Q: What does r2SCAN+rVV10 give for Y6PtI10 (space group No. 2)?
A: The modulus of rigidity (G) is 14.7 GPa, the Young's modulus E is 36.1 GPa, the Poisson ratio is 0.22, the D_calc is 5.29 g/cm^3, the bulk modulus (K) is 21.3 GPa and the universal anisotropy index A^U is 0.44.